Task: estimate the r2SCAN+D4 result for PoTeSe4 (space group P2/m) (+5.4% shear strain between [100] and [010]).
Answer: computed energy gap 0.30 eV

Task: estimate the r2SCAN+rVV10 result for AlB2N3 (space group Cm, #8) (biaxial ε∥ = +2%, (001) plane).
Answer: maximum first-shell B–neighbour separation r_max 1.504 Å and strain along the (001) plane normal -0.467 %

Task: estimate the vdW-DF2 result for VN2F4 (space group P-1, #2).
Answer: largest on-site spin moment 0.976 μB

Q: What does r²SCAN give for Li2GeSe3 (space group Imm2, #44)?
A: The formation energy from the elements is -0.89 eV/atom.

Task: estimate the DD-PBE0 result for AlLiNaKH6 (space group F-43m, #216).
Answer: computed energy gap 4.68 eV

Task: estimate the HSE06+D3(BJ) result for AlInSe2Te (space group Cm, #8) (biaxial ε∥ = +1.6%, (001) plane) (remark: doubtful: the gap is so narrow that the bands may be crossed or inverted).
Answer: computed energy gap 0.08 eV

Task: estimate the GGA-PBEsol result for In2Au4PBi (space group I4/mmm) (remark: doubtful).
Answer: electronic DOS in a window of about ±0.2 eV centered on the Fermi energy 0.494 states/eV per atom

Q: What does r²SCAN give for Bi6Mg4O13 (space group Amm2, #38)?
A: The formation energy from the elements is -1.75 eV/atom.

Q: What does Stillinger-Weber (force field) give for Zn3CdSe2Te2 (space group R3m, #160) (uniaxial [11-20] strain of +0.75%)?
A: The strain energy is 0.340 meV/atom and the uniaxial stress (tension positive) is 0.541 GPa.

Task: estimate the r²SCAN result for AlNi2Pd (space group P4/mmm, #123).
Answer: V/N 12.2 Å3/atom

Q: What does HSE06 give for InAu4Ni (space group P4/mmm, #123)?
A: The computed energy gap is 0.00 eV.

Q: What does r²SCAN give for NaAcSbH (space group P-6m2) (+2% uniaxial strain along [0001], other dimensions held) (remark: without LO-TO splitting)?
A: The ω_max(Γ) is 798 cm⁻¹.

Q: What does optB88-vdW give for FeGa2S4 (space group P-42m) (on the lattice of FeGa2Se4)?
A: The electronic DOS in a window of about ±0.2 eV centered on the Fermi energy is 0.317 states/eV per atom, the spin polarisation in the vicinity of the Fermi level is -100 % and the largest on-site spin moment is 3.294 μB.

Task: estimate the GGA-PBEsol result for AgRb3F4 (space group Immm, #71).
Answer: effective mass of electrons 0.65 m_0

Q: What does LDA give for InZrSe (space group P4/nmm, #129)?
A: The V/N is 20.7 Å3/atom.

Task: estimate the r²SCAN result for cubic perovskite MgKF3.
Answer: cell parameter a 3.981 Å, crystal density 3.169 g/cm³, average distance from each atom to its closest neighbor 2.155 Å and mean Mg–neighbor distance (6 nearest neighbors) 1.990 Å
As measured, it has a = 3.989 Å (cubic perovskite) and a density of 3.2 g/cm³.

Task: estimate the r2SCAN-L result for Pb4Al4Sc3Y (space group Cm, #8) (lattice fixed to that of YSc3Al4Ge4).
Answer: electronic DOS in a window of about ±0.4 eV centered on the Fermi energy 0.344 states/eV per atom

Task: estimate the SevenNet-0 (machine-learned potential) result for TaBiCa2O6 (space group R-3, #148) (remark: without LO-TO splitting).
Answer: ω_max(Γ) 711 cm⁻¹

Task: estimate the WC result for Ga2PtRh3 (space group P2/m, #10).
Answer: electronic DOS in a window of about ±0.2 eV centered on the Fermi energy 0.704 states/eV per atom

Task: estimate the GGA-PBEsol result for SnPbSSe (space group P2/m, #10) (biaxial ε∥ = -1.6%, (010) plane) (remark: without LO-TO splitting).
Answer: ω_max(Γ) 210 cm⁻¹

Q: What does BEEF-vdW give for MgRbAsBr3Cl3 (space group P1, #1)?
A: The effective mass of electrons is 1.28 m_0.

Task: estimate the OFR2 result for GePb3C3Sn (space group R3m, #160).
Answer: formation energy from the elements 1.00 eV/atom

Q: What does HSE06 give for Zn2Cd2SSe3 (space group Amm2, #38)?
A: The formation energy from the elements is -0.81 eV/atom.

Q: What does MACE-MPA-0 (machine-learned potential) give for RbNa2H3 (space group Immm)?
A: The bulk elastic modulus is 18 GPa.